At the HSE06, as a correction to r2SCAN+rVV10 level, MnGeO4(110) [Pbcn, #60] shows an ionization energy I from DFT-HSE06 of 9.17 eV and a HSE06 electron affinity of the most stable surface of 5.50 eV. At the r2SCAN meta-GGA level, Pd9Te8 [Fm-3m, #225] shows a crystallographic density Dx of 7.93 g/cm3, an energy relative to competing phases of 101 meV/atom, a cohesive energy of 3.52 eV/atom and a Fermi-level density of states of 0.88 per eV per atom. At the r2SCAN+rVV10 level, NaIrBi [I4/mmm] shows a bulk modulus B0 of 50 GPa. According to r2SCAN+U+rVV10, Mn7Pt2I14 [P-3, #147] has a formation energy from the elements of -0.66 eV/atom. At the RPBE level, Fe2Co4Pt9Al(114) [P4/mmm, #123] shows an E_ads(H) from RPBE of -0.45 eV, a *OH adsorption energy ΔE from RPBE of -0.02 eV and an E_ads(H) − E_ads(OH) (RPBE) of -0.43 eV. At the r2SCAN+U level, V5O12 [P-1] shows a formation energy from the elements of -2.30 eV/atom. At the r2SCAN+U level, Ba2Fe2GeO7 [P212121] shows a modulus of rigidity of 34 GPa and a Young's modulus of 90 GPa. According to r2SCAN+rVV10, LiMoO3 [P-1] has a formation energy from the elements of -2.23 eV/atom. At the r2SCAN+rVV10 level, Ag2SnCl4 [I4/mmm, #139] shows a calculated electronic band gap of 1.20 eV. According to PBEsol, with faces that a learned potential relaxed and DFT didn't, Ru4AlSi3 [Im-3m, #229] has a 5 nm particle formation energy from slabs optimized with a machine learning potential rather than DFT of -0.488 eV/atom. At the r2SCAN+D4 level, Cd2SbBr2 [P2_1/c, #14] shows an average volume per atom of 31.8 A^3/atom. At the r2SCAN meta-GGA level, ScPd2Sb(311) [Fm-3m, #225] shows a surface energy γ of 1.07 J/m^2. According to r2SCAN meta-GGA, Y15Al4N12 [P6_3/m, #176] has an average volume per atom of 16.5 A^3/atom. According to r2SCAN meta-GGA, the (-212) face of In7GaGe7O24(CO4) [P1, #1] (remark: may be polar) has a surface energy γ of 1.02 J/m^2. At the r2SCAN+U level, YBi7W2Te2O24 [P1, #1] shows a crystallographic density Dx of 8.91 g/cm3 and an energy relative to competing phases of 28 meV/atom. According to HSE06 hybrid DFT, Sr4Ca3PbS8 [R-3m, #166] has a calculated electronic band gap of 3.05 eV.